Calculated properties

Formula & Symmetry & System & Theory & Remark & Result & measured \\
\hline
SiAs$_{4}$Se$_{8}$ & F$\bar{4}$3m & phosphorus substituting for silicon & DD-RSH-CAM & - & (-1/+1) thermodynamic transition level above the valence band edge 0.70 eV; (-1/+1) thermodynamic transition level below the conduction band edge 0.30 eV & - \\
moissanite-6H (silicon carbide) & - & boron substituting for carbon, 2b site (1/3, 2/3, 0.04) & HSE06 & - & (-1/0) thermodynamic transition level above the valence band edge 0.74 eV; (-1/0) thermodynamic transition level below the conduction band edge 2.18 eV & SiC (6H, P63mc): defect level above the valence band 0.39 eV (for B, acceptor, thermal ionisation), defect level above the valence band 700 meV (for B, acceptor) \\
CuSeO$_{4}$ (copper selenate) & P$\bar{1}$ & at T = 300 K & r2SCAN & - & percentage contribution of four-phonon processes to the scattering of heat-carrying phonons 14; percent of lattice heat conduction due to interband phonon tunneling 8 & - \\
Ca(HF2)2 & Fddd & holes & HSE06 + spin-orbit coupling & The holes are so heavy that they may hop rather than move in bands, which the calculation assumes & absolute Seebeck coefficient S(T = 600 K) at doping level N = 1e+18 cm⁻³ 864 μV K⁻¹; absolute Seebeck coefficient S(T = 600 K) at doping level N = 1e+19 cm⁻³ 666 μV K⁻¹; absolute Seebeck coefficient S(T = 600 K) at doping level N = 1e+20 cm⁻³ 468 μV K⁻¹; absolute Seebeck coefficient S(T = 600 K) at doping level N = 1e+21 cm⁻³ 277 μV K⁻¹ & - \\
cesium mercury beryllium fluoride CsHgBeF$_{6}$ & C2 & - & r2SCAN shifted to the HSE06 gap & - & RI at 589 nm 1.48 & - \\
Ca6SnO8 & Fm-3m & holes & HSE06 + spin-orbit coupling & - & maximum PF/τ at 300 K 30 ×10¹⁰ W/(m K² s); maximum PF/τ at 600 K 44 ×10¹⁰ W/(m K² s); maximum PF/τ at 900 K 44 ×10¹⁰ W/(m K² s) & - \\
CaIrPtGa2 & P4/nmm & - & r2SCAN & - & electric field gradient V$_{zz}$ at Ir -14.8 ×10²¹ V/m²; EFG asymmetry (Ir) 0.00 & - \\
Pt5AgSi & P4/mmm & - & r2SCAN & - & electric field gradient V$_{zz}$ at Si 0.16 ×10²¹ V/m² & - \\